ScNi27Si26 (Pm-3m, No. 221) | r2SCAN | total magnetic moment per atom: 0.00 Bohr magnetons per atom
InSiS3 (P-31m) | HSE06 | computed band-gap energy: 2.23 eV
FePt7N16 (R-3, No. 148) | r2SCAN | calculated density: 12.36 g cm⁻³ | energy above the convex hull of competing phases: 424 meV per atom | cohesive energy (E_coh): 4.69 eV/atom
CuHg2GaS4 (Pmn2_1, No. 31) | r2SCAN | volume per atom: 22.0 Å3/atom
Sc6Sn2O (P-3m1, No. 164) | r2SCAN (remark: the magnetic order is undecided) | total magnetic moment per atom: 0.54 Bohr magnetons per atom
Sc3AuN (Imma, No. 74) | r2SCAN | bulk modulus: 129 GPa
Zr2Ni12P7 (P-6) | r2SCAN | bulk modulus: 208 GPa
MgSiO3 post-perovskite | r2SCAN+rVV10 | calculated density: 4.14 g cm⁻³ | energy above the convex hull of competing phases: 224 meV per atom | cohesive energy (E_coh): 5.92 eV/atom; vs measured: MgSiO3 (phase not stated): density = 3.18 g/cm³
Ni16Sn15PO48 (R3, No. 146) | r2SCAN+U (remark: the magnetic order is undecided) | total magnetic moment per atom: 0.00 Bohr magnetons per atom
Ca3P2 (C2/m, No. 12), point defect Ge(P) | the study of a defect (r2SCAN+rVV10, against HSE06's band edges) | E_f(defect) at E_F = (E_V + E_C)/2 for the most favorable chemical potentials: 0.92 eV
wurtzite LiCl | HSE06+D3 | computed band-gap energy: 7.56 eV; vs measured: LiCl (rock salt, Fm-3m): band gap = 9.4 eV (mostly low-temperature values)
(001) CsLiUF8 surface (I-4, No. 82) | r2SCAN | surface energy: 0.23 J m⁻²